Compound & Space group & Functional & Remark & Result \\
\hline
WOCl2 & P42/mnm & r2SCAN+U & the magnetic order is undecided & largest atomic moment 1.23 μB; magnetisation 0.27 T; lead of parallel spins over the best other order 0.0 meV per magnetic atom \\
LuCuSn & P6$_3$mc & r²SCAN & - & net magnetic moment 0.00 μB per atom \\
K$_2$FeO$_3$ & Cmcm & r²SCAN & - & volume 17.8 Å³ per atom \\
Ni$_6$AlSe$_2$ & I$\bar{4}$m2 & PBE & - & net magnetic moment 0.00 μB per atom \\
YAgSe2 & P-3m1 & HSEsol & - & volume 23.3 Å³ per atom \\
Na$_3$N (sodium nitride) & P6/mmm & derived from r2SCAN and from the RPA on formation and cohesion (on PBE's orbitals) & - & correction by the RPA to the formation energy 0.00 eV per atom \\
RbPaS$_3$ & I4/mcm & r2SCAN+rVV10 & - & density 4.82 g/cm³; cohesive energy 5.19 eV/atom \\
MnNi$_4$P & Pmn2$_1$ & r²SCAN & - & density 7.90 g/cm³; cohesive energy 4.50 eV/atom; states at Fermi level 0.569 per eV per atom \\
CrOsCu & P$\bar{3}$m1 & PBE & - & density 13.07 g/cm³; energy above competing phases 133 meV/atom; cohesive energy 5.22 eV/atom; states at Fermi level 0.86 per eV per atom \\
La$_2$NCl$_3$ & P4$_2$/mcm & DD-r2SCANH with spin-orbit coupling & - & excess of the least direct gap over the band gap by DD-r2SCANH 0.16 eV \\
BaIn$_4$Sb$_4$ & P$\bar{3}$m1 & PBE & - & net magnetic moment 0.00 μB per atom \\
CuSbF$_6$ (copper(I) hexafluoroantimonate) & R$\bar{3}$ & r2SCAN+rVV10 & - & formation energy -2.20 eV per atom \\